Calculated properties

compound & space group & system & functional & remark & net μ$_{spin}$ per cell [Bohr magnetons] & max. atomic spin moment m$_{s}$ [Bohr magnetons] \\
\hline
VO$_{2}$(R) & - & carbon-for-oxygen substitution, on 1 of 16 sublattice sites & HSE06 hybrid DFT & - & 6 & 1.408 \\
Cu$_{2}$Al$_{2}$STe$_{3}$ & C2 & chlorine-for-sulfur substitution, on 1 of 4 sublattice sites & DFT (PBEsol) & doubtful & 0.333 & 0.035 \\
Sr$_{2}$CuO$_{3}$ & Immm & vanadium-for-strontium substitution, on 1 of 10 sublattice sites & DFT (PBEsol) & - & 0.001 & 0.282 \\
ilmenite NiTiO3 & R-3 & Pb substituting for Ni, 1 in 8 & OFR2 & not the ground state & 14 & 1.586 \\